First-principles data

1. Cu₃NbS₃Se (R3m, #160): PET-OMat-S (machine-learned potential) lowest optical phonon at the zone centre (negative if imaginary) 83.17 cm⁻¹
2. C₂Cl₄N₃As (Cmcm, #63): rVV10 shear modulus (Hill average) 4.25 GPa, Young's modulus (Hill average) 11.58 GPa, Poisson's ratio (Hill average) 0.361
3. Sr₂CaGa₂P₄ (P1, #1), +1.5% uniaxial strain along [100]: DFT-PBEsol hole mass (harmonic mean over directions) 0.310 m_e, energy relative to the unstrained cell 0.878 meV/atom, uniaxial stress, positive in tension 0.843 GPa
4. K₂Ta₄V₂O₁₃ (C2/m, #12): DFT-r2SCAN largest spin moment on one atom 2.500 μB
5. Sc4RhPt2Pd (R-3m): WC density of states within about 0.2 eV of the Fermi level 0.603 states/eV per atom
6. AsOF (Cc, #9): rVV10 electron effective mass 0.75 electron masses
7. SrCaWO₅ (P1, #1): DFT-PBEsol formation energy -2.75 eV per atom
8. NbAlCo (P6₃/mmc, #194): SevenNet-l3i5 (machine-learned potential) lowest optical phonon at the zone centre (negative if imaginary) -41.67 cm⁻¹
9. CsICl₆ (R-3, #148), -3% biaxial strain in the (0001) plane: DFT-r2SCAN volume 29.8 Å³ per atom
10. Hf₂Co₂Zn (P4/mbm, #127): PET-OMat-S (machine-learned potential) formation energy -0.34 eV per atom
11. Ga₂Al₂PAs₃ (P3m1, #156), +2% uniaxial strain along [0001]: SCAN hole mass (harmonic mean over directions) 0.204 m_e, energy relative to the unstrained cell 4.300 meV/atom, uniaxial stress, positive in tension 3.074 GPa
12. W₃Ir₂Ni (P4/mmm, #123): DFT-HSE06 volume 14.2 Å³ per atom
13. AlGa₃Sn₄Se₄ (Pm, #6): r2SCAN+rVV10 density of states within about 0.4 eV of the Fermi level 0.206 states/eV per atom
14. Hf₃SiO (Cmcm, #63): DFT-PBEsol density of states within about 0.2 eV of the Fermi level 0.307 states/eV per atom
15. PtTe (R-3m, #166): r2SCAN+D3(BJ) density of states within about 0.2 eV of the Fermi level 0.440 states/eV per atom, mean Fermi velocity 8.420 10⁵ m/s
16. hcp Ar (P63/mmc): HSE06+D3 density 1.522 g/cm³; vs experiment: Ar (fcc, Fm-3m): density 1.65 g/cm³